Q: What does r²SCAN give for a Zn atom (bonded to 4 O; 4.00 Å from the defect) at an O vacancy holding one H (charge -1; as H on metal; the missing O was bonded to 2 In and 1 Ga; nearest metals Ga at 1.9 Å, In at 2.0 Å, In at 3.1 Å, Zn at 3.1 Å and In at 3.8 Å) in InGaZnO4 in a low-density amorphous state at 4.75 g/cm³ (remark: such values missed their lab check; a learned potential made the glass; it may ionize in a larger cell; metals trap two of the electrons, and in HSE06 such forms are almost never as stable as charge +1)?
A: The nuclear quadrupole coupling constant C_Q of ⁶⁷Zn is -14.9 MHz and the ηQ is 0.55.

Task: estimate the HSE06 on r2SCAN geometries result for a Zn atom (bonded to 4 O; 3.68 Å from the defect) at an O vacancy holding two H (charge 0; as two H on metals; the missing O was bonded to 1 In and 3 Zn; nearest metals Zn at 1.9 Å, Zn at 2.1 Å, Zn at 2.3 Å, In at 2.6 Å and Zn at 3.1 Å) in In-Ga-Zn oxide (amorphous, 1:1:4 metal atomic ratio) (remark: such values missed their lab check; a learned potential made the glass; the sign means little, as η is near 1).
Answer: nuclear quadrupole coupling constant C_Q of ⁶⁷Zn -19.7 MHz